| Formula | Symmetry | Functional | Density of states at the Fermi level [per eV per atom] |
|---|---|---|---|
| orthorhombic HfAsS | Immm | DFT (r2SCAN) | 0.17 |
| orthorhombic LaPd2Ga | Pnma | DFT (r2SCAN) | 0.46 |
| rhombohedral Co6Ni8Pt | R-3 | DFT (r2SCAN) | 1.02 |
| tetragonal ScZrAs2 | I4_1/amd | DFT (r2SCAN) | 0.40 |